DFT results

Calculations on NbGaPd$_2$ (space group F222) with r²SCAN+SOC (remark: doubtful: the cell and its end members may not have kept one structure) yield an energy of mixing from NbPd3 and NbGa3 in the I4/mmm structure of 36.59 meV/atom.